{"formula": "wurtzite AlN(0001) capacitor with short-circuited Al(111) electrodes", "case": "6 cation planes thick, fcc Al strained to fit the film, abrupt single-domain model, at the interface that the polarization points toward", "xc": "r2SCAN+rVV10", "remark": "not checked against measurements; an electrode reconstructed", "area density of Al···Al contacts spanning the film–electrode interface [per nm²]": 12.0, "smallest d(Al–Al) between film and electrode [Å]": 2.68, "average length of contacts between film Al and electrode Al atoms [Å]": 2.77}
{"formula": "a shorted capacitor of wurtzite Al0.67Sc0.33N (0001) between Al(111) electrodes", "case": "16 cation planes thick, ordered alloy with zigzag chains of the rarer cation, fcc Al strained to fit the film, abrupt single-domain model, at the interface that the polarization points toward", "xc": "r2SCAN+rVV10", "remark": "not checked against measurements; an electrode reconstructed", "area density of Al···Al contacts spanning the film–electrode interface [per nm²]": 3.6, "smallest d(Al–Al) between film and electrode [Å]": 2.73, "average length of contacts between film Al and electrode Al atoms [Å]": 2.73, "areal density of Sc(film)–Al(electrode) contacts [per nm²]": 10.9, "length of the shortest contact between scandium in the film and aluminum in the electrode [Å]": 3.05, "average Sc(film)–Al(electrode) bond length [Å]": 3.13}